Calculated properties

## amorphous InGaZnO4, Ga atom (bonded to 5 O; to 4 O without the defect; 3.13 Å from the defect) at interstitial H (charge +1; as a hydroxyl; nearest metals Ga at 2.4 Å, Ga at 2.5 Å, Zn at 2.7 Å, Ga at 3.0 Å and Ga at 3.1 Å)
r²SCAN results
remark: not checked against measurements; a learned potential made the glass; without the cell's charged background, about 0.2 eV higher per unit of positive charge; with the core hole its sign may differ
initial-state Ga 1s core-level binding energy shift relative to the Ga average in the defect-free film: 0.06 eV
ΔE_B(Ga 1s, initial state) with respect to the same site in the defect-free cell: -0.08 eV